Simulation summary

* orthorhombic ScHfPt (space group Pnma, no. 62), neutral platinum vacancy, 24-atom supercell: r2SCAN electronic density of states near the Fermi level (within about 0.4 eV) 0.673 states/eV per atom
* tetragonal Ru4Al3B2 (space group P4/mmm, no. 123), neutral aluminum antisite on the boron site, 36-atom supercell: r2SCAN electronic density of states near the Fermi level (within about 0.4 eV) 0.267 states/eV per atom
* AgCu2O4 (space group P-1), Cd substituting for Cu (site 1 of 2), 12.5% Cd: v2-sregTM electronic density of states near the Fermi level (within about 0.4 eV) 0.334 states/eV per atom
* orthorhombic Ni5B3 (space group Fmmm, no. 69): r2SCAN electronic density of states near the Fermi level (within about 0.4 eV) 0.461 states/eV per atom
* trigonal SrAuSi (space group P-3m1, no. 164), calcium-on-strontium substitution, on 1 of 18 sublattice sites: PBEsol electronic density of states near the Fermi level (within about 0.4 eV) 0.626 states/eV per atom
* monoclinic Ca2IrNiO6 (space group C2/m, no. 12), ruthenium-on-iridium substitution, on 1 of 4 sublattice sites: PBEsol electronic density of states near the Fermi level (within about 0.4 eV) 0.547 states/eV per atom, spin polarisation near the Fermi level -18.31 %, total spin magnetic moment of the cell 4.919 Bohr magnetons, maximum spin magnetic moment on a single atom 1.208 Bohr magnetons
* RuRh3 (space group I4/mmm), neutral Ru vacancy, 32-atom cell: r2SCAN electronic density of states near the Fermi level (within about 0.4 eV) 1.210 states/eV per atom
* monoclinic Ti3MoNi4Si4 (space group Pm, no. 6): r2SCAN electronic density of states near the Fermi level (within about 0.4 eV) 0.594 states/eV per atom
* A15 Mo3Ge, platinum-on-molybdenum substitution, on 1 of 24 sublattice sites: vdW-DF3-opt2 electronic density of states near the Fermi level (within about 0.4 eV) 0.575 states/eV per atom
* tetragonal Ca6Sc2Cu5Au3 (space group I4mm, no. 107): TM electronic density of states near the Fermi level (within about 0.4 eV) 0.684 states/eV per atom
* rhombohedral ScFe3 (space group R-3m, no. 166), aluminum-on-iron substitution (site 2 of 3), doped with 2.78% aluminum: PBEsol electronic density of states near the Fermi level (within about 0.4 eV) 0.966 states/eV per atom, spin polarisation near the Fermi level -3.82 %, total spin magnetic moment of the cell 49.79 Bohr magnetons, maximum spin magnetic moment on a single atom 1.875 Bohr magnetons
* tetragonal La5CSe4 (space group I4, no. 79), phosphorus-on-selenium substitution, on 1 of 12 sublattice sites: PBEsol electronic density of states near the Fermi level (within about 0.4 eV) 0.442 states/eV per atom